DFT results

compound	space group	system	theory	result	experiment
ScInPbCl6	P312	-	hybrid DFT (HSE06)	computed smallest direct gap 3.990 eV; hole mass (harmonic mean over directions) 1.600 m_e	-
C12H16CdN2S8	C2/m	+1.6% biaxial strain parallel to (010)	r²SCAN+rVV10	volume 13.7 Å³/atom	-
CaLa2O4	Fd-3m	-	DFT-PBEsol	lowest optical phonon at the zone centre (negative if imaginary) 49.29 cm⁻¹	-
Ni2Co3	I4/mmm	-	MVS	magnetic moment 1.38 μB/atom	Co0.6Ni0.4 (alloy, Fm-3m): saturation moment per atom = 1.33 μB
TiCo5	Cm	+0.75% biaxial strain parallel to (010)	EAM (force field)	energy relative to the unstrained cell 0.647 meV/atom; mean in-plane stress, positive in tension 1.203 GPa	-
Cd2SSe	R-3m	-	SOGGA	volume 20.7 Å³/atom	-
C2H3HgClN	P2_1/m	-	r²SCAN+D3(BJ)	density 4.424 g/cm³; mean distance to the nearest neighbour 1.446 Å; lattice constant a 3.779 Å; lattice constant b 6.089 Å; lattice constant c 9.138 Å; β of the conventional cell 98.43 °	-
Al3GaP4S12Se4	P1	-0.5% biaxial strain in the (001) plane	DFT-PBEsol	electron effective mass 0.68 m_e	-